| Formula | System | Theory | Remark | Removal energy (at the easiest site found, with any ligands taken from the surface) [eV] |
|---|---|---|---|---|
| Ni(111) surface carrying 9.6 adsorbed chlorine atoms per nm², with no termination before adsorption | removal of one surface atom as NiCl2(g), 0.62 nm² supercell | rev-vdW-DF2//r2SCAN+rVV10 | not checked against measurements; an upper bound; its electronic state is in doubt | 1.44 |
| 7.6 HF/nm² adsorbed on hydroxylated monoclinic HfO<sub>2</sub>(001) with an initial bridging-OH coverage of 7.6 nm⁻² | removal of one surface atom as HfF4(g), 1.05 nm² supercell | HSE06//r2SCAN+rVV10 | not checked against measurements; a rebuilt layer, which a real surface needn't reach; an upper bound | 4.27 |
| reconstructed fluorinated β-Ga<sub>2</sub>O<sub>3</sub>(010) with terminal and bridging F after adsorption of 0.7 HF/nm² | removal of one surface atom as GaF3(g), 1.37 nm² supercell | rev-vdW-DF2//r2SCAN+rVV10 | not checked against measurements; a rebuilt layer, which a real surface needn't reach; an upper bound | 3.39 |
| initially bare rutile-phase TiO<sub>2</sub>(110) with O replaced by F (2 F per O) at an areal density of 3.5 O nm⁻² | removal of one surface atom as TiF4(g), 1.15 nm² supercell | rev-vdW-DF2//r2SCAN+rVV10 | not checked against measurements; an upper bound; sensitive to the slab's thickness | 3.24 |